crystal; space group; functional; result
orthorhombic CuIrMgZn; Pmmm; DFT-r2SCAN; "Ir quadrupolar coupling constant CQ (absolute value) 182 MHz; highest pure quadrupole resonance frequency of iridium 99.4 MHz"
rhombohedral Au₆Mg₈Sc; R3̄; DFT-r2SCAN; "Au quadrupolar coupling constant CQ (absolute value) 145 MHz; highest pure quadrupole resonance frequency of gold 73.7 MHz"
Sr2Ir2Sn; C2/c; DFT-r2SCAN; "Ir quadrupolar coupling constant CQ (absolute value) 201 MHz; highest pure quadrupole resonance frequency of iridium 112 MHz"
Sr2AuGa7; P-4m2; DFT-r2SCAN; "Au quadrupolar coupling constant CQ (absolute value) 169 MHz; highest pure quadrupole resonance frequency of gold 84.5 MHz"
tetragonal MoPt₂V; P4/mmm; DFT-r2SCAN; "Mo quadrupolar coupling constant CQ (absolute value) 0.428 MHz; highest pure quadrupole resonance frequency of molybdenum 0.128 MHz; Pt-site Vzz -7.59 ×10²¹ V/m²; asymmetry parameter of the electric field gradient at Pt 0.50"
orthorhombic InIrMg; Pmmm; DFT-r2SCAN; "Ir quadrupolar coupling constant CQ (absolute value) 358 MHz; highest pure quadrupole resonance frequency of iridium 195 MHz"
tetragonal AsGeIr₂Sr; I4mm; DFT-r2SCAN; "Ir quadrupolar coupling constant CQ (absolute value) 117 MHz; highest pure quadrupole resonance frequency of iridium 59.1 MHz"
LiSm2IrO6; P21/c; DFT-r2SCAN; "Ir quadrupolar coupling constant CQ (absolute value) 484 MHz; highest pure quadrupole resonance frequency of iridium 244 MHz"